vdW-DF-C09 run on rock-salt InP, pressurized to 1 GPa finished: density of states within about 0.2 eV of the Fermi level = 0.558 states/eV per atom, mean Fermi velocity = 7.407 10⁵ m/s, shear modulus (Hill average) = 38.54 GPa, Young's modulus (Hill average) = 99.92 GPa, elastic constant C11 = 170.8 GPa, elastic constant C12 = 37.32 GPa; vs measured: InP (F-43m) at ambient pressure: shear modulus 33 GPa; InP (zincblende, F-43m) at ambient pressure: Young's modulus 93.8 GPa (isotropic polycrystal average)